Crystal  Symmetry  System  Functional  Density of states within about 0.2 eV of the Fermi energy [states/eV per atom]
NbMoS4  C2/m  nanosheet, 2 monolayers  LDA  0.500
oP10-FeB4  -  -  LDA  0.329